We ran hybrid DFT (HSE06) on PdGeS2Te (space group C2/m) and found that its calculated minimum direct energy gap is 1.700 eV.
We ran MACE-MPA-0 (machine-learned potential) on Co2PtNi2Al3 (space group Pmm2) and found that its lowest optical phonon frequency at Γ (imaginary shown as negative) is -34.59 cm-1.
We ran DFT (PBEsol) on YTaN2O (space group C2/m) and found that its shortest Ta nearest-neighbor distance is 2.027 Å.
When Pb3CdS4 (space group R-3m) is calculated with PET-OMAD-S (machine-learned potential) (remark: without LO-TO splitting), the highest phonon wavenumber at q = 0 (without LO–TO splitting) is 235 cm-1.
When Ag15P4S16Cl3 (space group I-43d) (ε_biax = +3% in the (110) plane) is calculated with r2SCAN+D3(BJ) (remark: doubtful: the cells may differ in a second way, such as a distortion that only some of them made, so their differences needn't come from the stated change), the calculated E_gap is 1.6 eV.
When Mg2Hg3ZnS6 (space group P3m1) is calculated with PET-OMat-S (machine-learned potential), the elastic stiffness constant C44 is 16.88 GPa, the VRH Poisson's ratio is 0.344, the v_L (polycrystal) is 3.902 km s⁻¹, the speed of sound (shear waves, polycrystal) is 1.901 km s⁻¹ and the elastic-constant Debye temperature T_D is 218.9 K.
When MgAl2GeO6 (space group P-3m1) (ε_biax = -2.4% in the (0001) plane) is calculated with r2SCAN+D3(BJ), the volume per atom is 10 Å³ per atom.
When PbCdSe2 (space group P3m1) is calculated with DFT (r2SCAN), the unit-cell edge length a is 4.359 Å, the lattice parameter c is 8.200 Å, the mass per unit volume is 5.877 g/cm3 and the nearest-neighbor distance averaged over all atoms is 2.728 Å.